Computed values

According to HISS, a near-interfacial H_i defect in the SiO₂-on-4H-SiC(11̄00) structure (5.6 Å into the 4H-SiC from interface 2, bonded to 1 C at charge +1, bonded to 4 Si at charge -1) (remark: one site in one model; shallow levels aren't counted) has an equilibrium charge state for E_F = E_VBM of 4H-SiC of 1 e and a stable defect charge in the n-type limit (E_F = E_CBM) of 4H-SiC of -1 e.